Computed values

KVF2Cl2 (P4/mmm, #123) by DFT (r2SCAN) -> DOS near EF (about ±0.2 eV) 0.366 states/eV per atom, near-EF spin polarization 100 %, largest local spin magnetic moment μ_spin 1.856 μB
FeCo4Ga3 (R-3m) by MS-B86bl -> DOS near EF (about ±0.2 eV) 0.468 states/eV per atom, near-EF spin polarization 20.04 %, largest local spin magnetic moment μ_spin 2.828 μB
In2BiSb (P21/m, #11), +1.5% biaxial strain in the (100) plane, other dimensions held by hybrid DFT (HSE06) (remark: doubtful) -> DOS near EF (about ±0.2 eV) 0.195 states/eV per atom
Ta5Mo (Cmmm, #65), at 16 GPa by DFT (PBEsol) -> DOS near EF (about ±0.2 eV) 1.036 states/eV per atom